DFT results

Li4(BH4)(NH2)3 (110) (space group I2_13) was studied in DFT-r2SCAN, where its surface energy equals 0.32 J/m2.